DFT results

DFT-r2SCAN gives a-Al2O3 with a Cd metal gate (remark: a learned potential made the glass; this method failed a lab check: effective work function on HfO₂) an effective gate work function φ_m,eff of 3.792 eV. DFT-r2SCAN predicts that CaCo on amorphous HfO2 (remark: a learned potential made the glass; this method failed a lab check: effective work function on HfO₂) has an effective gate work function φ_m,eff of 3.246 eV. DFT-r2SCAN gives a-Al2O3 with a largely disordered Tl3Mo metal gate (remark: a learned potential made the glass; this method failed its lab check) an effective gate work function φ_m,eff of 3.636 eV. DFT-r2SCAN gives a-HfSiO4 with a crystalline Ta3MoC4 metal gate, interfacial oxygen 7 nm⁻² (remark: a learned potential made the glass; this method failed its lab check) an effective gate work function φ_m,eff of 4.354 eV. DFT-r2SCAN predicts that a-Al2O3 with a crystalline CrNb metal gate, interfacial oxygen 7 nm⁻² (remark: a learned potential made the glass; this method failed its lab check) has an effective gate work function φ_m,eff of 4.323 eV. DFT-r2SCAN predicts that a-Al2O3 with a Sc metal gate (remark: a learned potential made the glass; this method failed a lab check: effective work function on HfO₂) has an effective gate work function φ_m,eff of 3.466 eV. DFT-r2SCAN gives a-HfSiO4 with a largely disordered Ti3Ni metal gate, interfacial oxygen 4.5 nm⁻² (remark: a learned potential made the glass; this method failed its lab check) an effective gate work function φ_m,eff of 3.661 eV. DFT-r2SCAN gives a-HfSiO4 with a crystalline Nb3ZrN4 metal gate, interfacial oxygen 2 nm⁻² (remark: a learned potential made the glass; this method failed its lab check) an effective gate work function φ_m,eff of 4.772 eV. DFT-r2SCAN predicts that a-HfO2 with a Ga3Co metal gate (remark: a learned potential made the glass; this method failed a lab check: effective work function on HfO₂) has an effective gate work function φ_m,eff of 3.822 eV. DFT-r2SCAN predicts that a-ZrO2 with a crystalline AuCu metal gate (remark: a learned potential made the glass; this method failed its lab check) has an effective gate work function φ_m,eff of 4.507 eV. DFT-r2SCAN gives a-HfO2 with a Pt3Al metal gate (remark: a learned potential made the glass; this method failed a lab check: effective work function on HfO₂) an effective gate work function φ_m,eff of 4.761 eV. DFT-r2SCAN predicts that Be3Pt on amorphous SiO2 (remark: a learned potential made the glass) has an effective gate work function φ_m,eff of 4.125 eV and a work function of the metal surface exposed by separating the interface of 4.333 eV. DFT-r2SCAN gives a-Al2O3 with a crystalline W3Hf metal gate, interfacial oxygen 2 nm⁻² (remark: a learned potential made the glass; this method failed its lab check) an effective gate work function φ_m,eff of 3.910 eV. DFT-r2SCAN gives a-Al2O3 with a Ru3Re metal gate (remark: a learned potential made the glass; this method failed a lab check: effective work function on HfO₂) an effective gate work function φ_m,eff of 4.425 eV. DFT-r2SCAN predicts that a-ZrO2 with a largely disordered Sr metal gate, interfacial oxygen 7 nm⁻² (remark: a learned potential made the glass; this method failed its lab check) has an effective gate work function φ_m,eff of 3.509 eV. DFT-r2SCAN predicts that HfMo on amorphous HfO2 (remark: a learned potential made the glass; this method failed a lab check: effective work function on HfO₂) has an effective gate work function φ_m,eff of 3.504 eV. DFT-r2SCAN gives a-HfO2 with a largely disordered Ca metal gate, interfacial oxygen 2 nm⁻² (remark: a learned potential made the glass; this method failed its lab check) an effective gate work function φ_m,eff of 3.243 eV. DFT-r2SCAN predicts that a-HfSiO4 with a Hf3W metal gate (remark: a learned potential made the glass; this method failed a lab check: effective work function on HfO₂) has an effective gate work function φ_m,eff of 3.881 eV. DFT-r2SCAN gives a-SiO2 with a Mo3Ga metal gate (remark: a learned potential made the glass) an effective gate work function φ_m,eff of 4.138 eV, a work function of the metal surface exposed by separating the interface of 4.279 eV and a work of adhesion W_ad for rigid separation of 0.603 J/m². DFT-r2SCAN gives crystalline NiRe on amorphous ZrO2 with 2 O/nm² between them (remark: a learned potential made the glass; this method failed its lab check) an effective gate work function φ_m,eff of 4.352 eV. DFT-r2SCAN gives a-HfO2 with a Ru3Ir metal gate (remark: a learned potential made the glass; this method failed a lab check: effective work function on HfO₂) an effective gate work function φ_m,eff of 4.456 eV. DFT-r2SCAN gives largely disordered BaLu on amorphous Al2O3 with 7 O/nm² between them (remark: a learned potential made the glass; this method failed its lab check) an effective gate work function φ_m,eff of 2.938 eV. DFT-r2SCAN predicts that Zr3Zn on amorphous HfO2 (remark: a learned potential made the glass; this method failed a lab check: effective work function on HfO₂) has an effective gate work function φ_m,eff of 3.534 eV. DFT-r2SCAN predicts that a-SiO2 with a CoTi metal gate (remark: a learned potential made the glass) has an effective gate work function φ_m,eff of 3.731 eV and a work function of the metal surface exposed by separating the interface of 3.388 eV.